DFT results

crystal & case & theory & remark & energy relative to the wurtzite phase [meV per formula unit] \\
\hline
Zn+Ge co-substituted rocksalt AlN (cation-site fractions: 4.17% Zn, 4.17% Ge) & 0 GPa, Al$_{44}$Zn$_{2}$Ge$_{2}$N$_{48}$ quasirandom supercell, single configuration & DFT (r2SCAN) & the same calculation in r2SCAN+rVV10 missed its lab check & 409.4 \\